formula  system  functional  remark  result
amorphous HfO2 with 6.7 OH per nm²  reaction EtI → I* + C2H5* (EtI = iodoethane), 1.19 nm² cell  r2SCAN+rVV10  one patch of a glass that a learned potential made  length of the new C-O bond in the product 1.45 Å; length of the new I-Hf bond in the product 3.12 Å
SiO$_{2}$(101) surface (α-cristobalite) bearing 4.9 OH/nm² as single silanols  reaction O-SiMe2(NMe2)* + O3 → O-SiMe2(NMeCH2-OOOH)* (oxidant's insertion; following O-H* + SiMe2(NMe2)2 → O-SiMe2(NMe2)* + HNMe2; the grafted Si is bonded to one O of the surface), cell cross-section 1.63 nm² parallel to the surface  r2SCAN+rVV10  -  length of the new C-O bond in the product 1.50 Å; length of the new H-O bond in the product 0.97 Å
hydroxylated monoclinic ZrO2(-111), with 4.5 bridging OH per nm²  reaction Ru(chd)(CO)3 → RuC9H8O3* (in which its C bonds to the surface's O; Ru(chd)(CO)3 = tricarbonyl(1,3-cyclohexadiene)ruthenium), 1.33 nm² cell  r2SCAN+rVV10  -  length of the new C-O bond in the product 1.36 Å